{"formula": "monoclinic BrI₁₁Pb₄Zn₂", "sg": "Pm, No. 6", "xc": "DD-r2SCANH+SOC", "calculated bandgap [eV]": 2.3}